DFT results

Crystal; Space group; Case; Method; Remark; Result
NbMoS₃Se; Cm; two-dimensional crystal, 1L; HSE06+D3(BJ); -; "calculated smallest direct gap 0.528 eV; largest spin moment on one atom 0.000 μB"
Y6NiSn2; P-62m; Ge substituting for Sn, 1 in 6; r2SCAN+SOC; -; density of states within about 0.4 eV of the Fermi level 1.233 states/eV per atom
HfNbTi₂O₈ (hafnium niobium titanium oxide); Immm; neutral Hf_Ti defect, pure-element reservoirs, 36-atom supercell; r2SCAN; doubtful; formation energy -1.14 eV
CoNiGeSi; Pmm2; -; PBEsol; without LO-TO splitting; highest zone-center phonon frequency 359 cm⁻¹
Zn₂V₃MnO₈ (zinc vanadium manganese oxide); C2/m; neutral Vac_O defect (site 3 of 3), 28-site supercell; HSE06; -; "density of states within about 0.4 eV of the Fermi level 0.004 states/eV per atom; net spin moment of the cell 4 μB; largest spin moment on one atom 3.578 μB"
Ca₄Al₅NiO₁₃ (calcium aluminum nickel oxide); P1; dopants on nearby sites; HSE06; -; shortest distance between the two Ni atoms 3.156 Å
CaPtAl₄ intermetallic; Cmcm; -; PBEsol; -; lowest optical phonon at the zone centre (negative if imaginary) 93.42 cm⁻¹
FeAl₆ intermetallic; Cmcm; Ta_Al defect (site 2 of 3), 1 out of 24; r2SCAN; -; density of states within about 0.4 eV of the Fermi level 0.334 states/eV per atom
Hf₂ZrSe₄Te₂; Cm; two-dimensional crystal, 1L; r2SCAN+D3(BJ); -; electron affinity 4.87 eV
Ga2SiS; I-42d; -; HSE06; -; "shear modulus (Hill average) 40.27 GPa; Young's modulus (Hill average) 101.9 GPa; elastic constant C11 106.5 GPa; elastic constant C12 57.54 GPa; elastic constant C13 51.91 GPa; elastic constant C33 114.3 GPa"
SnSb₂Te₄; R3̄m; -; optB86b-vdW; -; "calculated widest gap near the Fermi level 0.264 eV; calculated gap between filled and empty levels 0.264 eV"
Hf₂TiSSe₅; P3m1; neutral V_Hf defect (next to 3 S and 3 Se), pure-element reservoirs, 36-atom supercell; MACE-MPA-0+D3(BJ) (machine-learned potential); doubtful: the cell, or its vacuum, may be too small for this result; formation energy 6.77 eV